First-principles data

Compound, Space group, System, Functional, Remark, Result
MgCu6Si2, P4/mmm, "neutral Si vacancy, 36-atom cell", HSE06 hybrid DFT, -, density of states within about 0.4 eV of the Fermi level 0.220 states/eV per atom
ScZrSi, P-62m, -, r²SCAN+SOC, -, density of states within about 0.4 eV of the Fermi level 0.988 states/eV per atom
MgLa2Au3Ga4, P-4m2, "neutral C at an interstitial site, 30-atom supercell", HSE06 hybrid DFT, -, density of states within about 0.4 eV of the Fermi level 0.348 states/eV per atom
Rb2CrF6, Fm-3m, -, DFT (PBEsol), -, density of states within about 0.4 eV of the Fermi level 0.465 states/eV per atom; spin polarisation near the Fermi level 100 %; largest spin moment on one atom 1.681 μB
GaAl3N2Sb2, Cmm2, "S substituting for Sb, 1 in 8", MS-B86bl, -, density of states within about 0.4 eV of the Fermi level 0.222 states/eV per atom
Au3Cu5, Cmmm, "neutral Cu-on-Au antisite (next to 4 Au and 8 Cu), 32-atom supercell", HSE06 hybrid DFT, -, density of states within about 0.4 eV of the Fermi level 0.212 states/eV per atom
Zr2TiMoC4, R3m, "B substituting for C (next to 3 Mo and 3 Zr), site fraction 1/16", r²SCAN+SOC, -, density of states within about 0.4 eV of the Fermi level 0.249 states/eV per atom
Sr2YRh4Sb3, P-4m2, "neutral Sr-on-Rh antisite (site 3 of 3), 30-atom supercell", DFT (PBEsol), "doubtful: the average over energy may be far from the value at the Fermi level itself, and can even change the other way", density of states within about 0.4 eV of the Fermi level 0.609 states/eV per atom